crystal	case	theory	remark	result
amorphous Al2O3 surface with an OH density of 7.2 nm⁻²	SiH2Cl2 adsorbed, 1.11 nm² surface unit cell, gas-phase pressure of 10 Pa	transition-state theory on rev-vdW-DF2//r2SCAN+rVV10	not checked against measurements; includes a surface proton's move; one patch of a glass that a learned potential made; the slab has a lower form	log10 θeq of the intact molecule at 250 °C, neglecting reactions -5.5
amorphous SiO2 surface with an OH density of 4.1 nm⁻²	tetrakis(dimethylamido)titanium adsorbed on a full inhibitor layer of acetic acid (bound by AcOH + OH* → C2H3O2* + H2O; 3.4 per nm²), less one molecule per cell,, 1.45 nm² surface unit cell, gas-phase pressure of 10 Pa	transition-state theory on HSE06-D3(BJ)//r2SCAN+rVV10	not checked against measurements; one patch of a glass that a learned potential made; the slab has a lower form; with estimated vibrations	log10 θeq of the intact molecule at 250 °C, neglecting reactions -7.5
pristine W(110)	HfCl4 adsorbed on a full inhibitor layer of ethanol (bound by EtOH → C2H5O* + ½ H2; 6.7 per nm²), less one molecule per cell,, 1.48 nm² surface unit cell, gas-phase pressure of 10 Pa	transition-state theory on rev-vdW-DF2//r2SCAN+rVV10	not checked against measurements; it binds more strongly between the inhibitors; rates may be too high at low temperature; the reference layer relaxed to a lower form; with estimated vibrations	log10 θeq of the intact molecule at 250 °C, neglecting reactions -10.3
amorphous Si3N4 with surface densities of 4.3 NH2 and 4.3 NH per nm²	(benzene)(1,3-cyclohexadiene)ruthenium adsorbed on a full inhibitor layer of acetic acid (bound by AcOH + NH2* → C2H3O2* + NH3; 4.3 per nm²), 1.16 nm² surface unit cell, gas-phase pressure of 10 Pa	transition-state theory on optB88-vdW//r2SCAN+rVV10	not checked against measurements; one patch of a glass that a learned potential made; the slab has a lower form; with estimated vibrations	log10 θeq of the intact molecule at 250 °C, neglecting reactions -5.0
pristine Ru(0001)	MoCl5 adsorbed on a full inhibitor layer of bis(dimethylamino)dimethylsilane (bound by SiMe2(NMe2)2 → SiC6H17N2* + ½ H2; 1.9 per nm²), less one molecule per cell,, 1.57 nm² surface unit cell, gas-phase pressure of 10 Pa	transition-state theory on rev-vdW-DF2//r2SCAN+rVV10	not checked against measurements; with estimated vibrations	log10 θeq of the intact molecule at 400 °C, neglecting reactions 0.0
amorphous HfO2 with 6.7 OH per nm²	H2O adsorbed on a full inhibitor layer of bis(dimethylamino)dimethylsilane (bound by SiMe2(NMe2)2 + H* → SiC4H12N* + C2H7N; 1.7 per nm²), 1.19 nm² cell, gas at 10 Pa	transition-state theory on ωB97M-V//r2SCAN+rVV10	r2SCAN+rVV10 missed its lab check on layers' densities and losses; one patch of a glass that a learned potential made	log10 θeq of the intact molecule at 250 °C, neglecting reactions -6.4
pristine Cu(111)	tetrakis(dimethylamido)hafnium adsorbed on a full inhibitor layer of acetylacetone (enol) (bound by Hacac → C5H7O2* + ½ H2; 2.7 per nm²), 1.48 nm² surface unit cell, gas-phase pressure of 10 Pa	transition-state theory on r2SCAN+rVV10	not checked against measurements; includes a rearrangement of the surface; the inhibitors move aside, over an unknown barrier; with estimated vibrations	log10 θeq of the intact molecule at 250 °C, neglecting reactions -8.0
TiN (100), bare	tricarbonyl(cycloheptatriene)molybdenum adsorbed on a full inhibitor layer of acetic acid (bound by AcOH → C2H3O2* + ½ H2; 5.6 per nm²), less one molecule per cell,, 1.78 nm² surface unit cell, gas-phase pressure of 10 Pa	transition-state theory on rev-vdW-DF2//r2SCAN+rVV10	not checked against measurements; with estimated vibrations	log10 θeq of the intact molecule at 250 °C, neglecting reactions -7.6